Calculated properties

Q: What does DFT (r2SCAN) give for Sc7O2N5 (P-1)?
A: The modulus of rigidity is 158 GPa and the modulus of elasticity is 378 GPa.

Q: What does DFT (r2SCAN) give for Zr4BeSiB6 (Pmm2)?
A: The density is 5.71 g/cm³, the formation energy with respect to competing phases is 108 meV per atom, the cohesive energy per atom is 6.58 eV/atom and the density of states at the Fermi energy is 0.12 per eV per atom.